A surface O atom (bonded to H and 3 Al; donating an H bond to F; 0.2 Å above the adsorbate-free surface's top heavy atom) beside reacted HF (split into F (on Al) and H (on O)) on bare (1-102) surface of α-Al2O3 (coverage 0.82 per nm²) was studied in r2SCAN+rVV10 (remark: other products may be lower), where its bond length O-H equals 0.99 Å, its shortest bond length O-Al equals 1.87 Å, its longest bond length O-Al equals 2.20 Å and its hydrogen-bond length from H to its acceptor (donated to F) equals 1.75 Å.
Within optB88-vdW//rev-vdW-DF2, the reaction (CH3)2NNH2* → N(CH3)2* + NH2* on Rh(111) precovered with 2.5 Me-amd per nm² (1.57 nm² cell, Me-amd: N,N'-dimethylacetamidinate) (remark: the same calculation in rev-vdW-DF2 missed its lab check on clean surfaces' barriers; any barrier to entering the layer is left out) is found to have an energy of the transition state relative to the gas-phase reactant of -0.78 eV.
CH2 adsorbed on Si-terminated NiSi2(111) precovered with 15.6 Si per nm² (1.15 nm² cell) was studied in RPBE//rev-vdW-DF2 (remark: the same calculation in rev-vdW-DF2 missed its lab check on clean surfaces; the surface itself rearranges; an adsorbed state may be short-lived), where its formation energy (against CH4(g) and H2(g)) equals 1.39 eV and its change in adsorption energy from the clean surface (positive if weaker) equals -0.06 eV.
wurtzite GaN with Cr on 25% of the cation sites (stress-free, one quasi-random Ga36Cr12N48 cell, lowest unconstrained path found for polarization reversal in 48 formula units) was studied in r2SCAN+rVV10 (remark: not checked against measurements; a structure has almost no gap, so the k-mesh may be too coarse; an electronic state is unsure), where its switching barrier equals 108.3 meV per formula unit.
The band of the symmetric Ti-O stretch of O bonded to three Ti (the lower in wavenumber of 2 such; 7 modes per cell) on O-terminated TiN(111) (a full O layer at the next N sites) with H on 1/3 of the O atoms (0.9 nm² cell) was studied in r2SCAN+rVV10 (remark: an idealized termination), where its mean length of the stretching bonds equals 1.970 Å and its Cartesian force constant between the bond's two atoms (along the bond) equals 4.7 eV/Å².
A Ru atom occupying an Al lattice site (Ru_{Al}) in ordered Ga0.5Al0.5Sb (space group P-4m2) (an ordered alloy) was studied in HSE06 (remark: unreliable, as a larger cell changes the relaxation energy greatly), where its relaxation energy (electron capture at charge +1) equals 0.17 eV and its mean phonon energy (electron capture at charge +1) equals 17 meV.
Within HSE06 on r2SCAN geometries, an O atom (bonded to 1 In, 1 Ga and 2 Zn; 3.10 Å from the defect) at interstitial H (charge -1; as a hydroxyl; nearest metals Zn at 2.6 Å, Zn at 2.7 Å, Ga at 2.7 Å, In at 2.8 Å and Ga at 2.9 Å) in amorphous In-Ga-Zn-O (In:Ga:Zn = 1:3:2) (remark: such values missed their lab check; a learned potential made the glass; metals trap two of the electrons, and in HSE06 such forms are almost never as stable as charge +1; the sign means little, as η is near 1) is found to have a quadrupole coupling C_Q of ¹⁷O of -2.33 MHz.
Within harmonic transition-state theory on RPBE//rev-vdW-DF2, the reaction NiCl2* → NiCl* + Cl* on Ni/Si-terminated NiSi(111) precovered with 6.9 Cl per nm² (1.16 nm² cell) (remark: the saddle has no imaginary mode on a rigid slab; the layer rearranges into a higher form than its reference, and a lower one may exist) is found to have a log10 of the reaction probability per collision from the gas (300 °C, if the layer doesn't block it) of -4.1.
Within LAK on r2SCAN geometries, an O atom (bonded to 2 Ga and 1 Zn at 1.82 to 2.06 Å) in amorphous Ga-Zn oxide (Ga:Zn = 5:1) (defect-free, quenched sample 3) (remark: such values missed their lab check; a learned potential made the glass) is found to have a quadrupole coupling C_Q of ¹⁷O of 5.14 MHz.
An Ag interstitial (Ag_{i}) in WO3 (tungsten(VI) oxide) (space group P21/c) was studied in HSE06 (remark: this charge state isn't settled), where its distance from the Ag atom to its nearest neighbour, O (charge +3) equals 1.98 Å, its distance from the Ag atom to its nearest neighbour, O (charge +2) equals 2.12 Å and its distance from the Ag atom to its nearest neighbour, O (charge +1) equals 2.35 Å.
an interstitial O atom in the subsurface layers of the Si/Ti-terminated Ti5Si3(0001) slab (the most weakly bound atom of an adsorbed layer of 10.4 O atoms/nm² (5 per cell), with the others left on the surface, most stable site 2.15 to 4.3 Å deep) was studied in BEEF-vdW on rescaled rev-vdW-DF2 geometries (remark: the same calculation in rev-vdW-DF2 missed its lab check on pure metals; reference state: metastable, as a structure with one of the layer's atoms under the surface lies lower), where its energy relative to O on the surface equals -2.07 eV.
the reaction AlH3Cl* → AlH3* + Cl* on Al/Cu-terminated η2-CuAl(001) (axes b < c < a) was studied in optB88-vdW//rev-vdW-DF2 (remark: the same calculation in rev-vdW-DF2 missed its lab check; an earlier saddle may be higher), where its activation barrier from the adsorbed reactant equals 0.28 eV.